At the PBEsol level, Ca4PdAg (space group P4/mcc) shows a V/N of 27.9 Å³/atom. At the Hartree-Fock level, Li2MgZrSe4 (space group P2/m, #10) shows a V/N of 22.3 Å³/atom.